Simulation summary

V<sub>2</sub>FeAg<sub>3</sub>O<sub>8</sub> (space group C2/c, #15) / r2SCAN+U shifted to the HSE06 gap / zero-frequency electronic refractive index 2.29 / electronic dielectric constant 5.25 / optical constant n at 589 nm 2.43 / Δn(λ → ∞) 0.062 / optical anisotropy Δn (589 nm) 0.092 / reciprocal dispersive power 11
SrCs<sub>2</sub>H<sub>2</sub>F<sub>2</sub> (space group I4/mmm, #139) / r2SCAN+rVV10 shifted to the HSE06 gap / zero-frequency electronic refractive index 1.60 / electronic dielectric constant 2.57 / optical constant n at 589 nm 1.63 / Δn(λ → ∞) 0.008 / optical anisotropy Δn (589 nm) 0.009 / reciprocal dispersive power 34
Ga<sub>4</sub>IrRh<sub>3</sub>Sr<sub>2</sub> (space group P-4m2, #115) / DFT (r2SCAN) / B<sub>0</sub> 108 GPa
L10 NiCo (space group P4/mmm, #123) / DFT (r2SCAN) / spectral extent of optical hyperbolicity 0.00 eV / interband ε<sub>2</sub> averaged over 800–2500 nm 32